Calculated properties

Ac3Ir7B2 in R-3m was studied in r2SCAN meta-GGA, where its volume equals 17.4 Å³ per atom.
Within rev-vdW-DF2, α-zirconium nitride bromide is found to have a density of 4.74 g/cm³ and an energy above competing phases of 44 meV/atom.
the TaC/(AlN)_6/GaN stack (ε = +0%, In at channel plane 6) was studied in PBE (remark: planes in order from the GaN), where its sheet density equals 1.95 10¹²/cm², its mean barrier height equals 2.12 eV, its least buckling of a nitride plane equals 0.59 Å, its depth of the electron gas equals 12.6 Å and its subband splitting equals 0.818 eV.
Within r2SCAN meta-GGA, monoclinic Lu₃Cu₄Sn₄(201̄) in C2/m (remark: on (20−1), with the saddle 0.07 eV below the gas) is found to have a barrier to splitting gaseous NH3 in r2SCAN of 0.00 eV.